When the added Ni atom (originally bonded to 4 Cl) carrying 1 C2H5 (the surface has 1 Cl fewer) on NiCl$_{2}$(10-14) with a single extra NiCl$_{2}$ formula unit (1.44 nm² cell) is calculated with r²SCAN+rVV10, the Ni Bader charge is 0.64 e, the total Bader charge of the ligands is 0.04 e, the Ni atom outward displacement is 0.51 Å, the shortest Ni–surface bond length is 2.14 Å and the number of bonds still linking the Ni atom to the surface is 2.
We ran DFT-r2SCAN on a nickel-for-aluminum substitution in Ga$_{3}$AlP$_{4}$ (P-43m, no. 215) (an ordered alloy) and found that its QTAIM charge of the Ni atom with the defect in the 0 charge state is 0.45 e, its QTAIM charge of the Ni atom with the defect in the -1 charge state is 0.42 e and its QTAIM charge of the Ni atom with the defect in the -2 charge state is 0.24 e.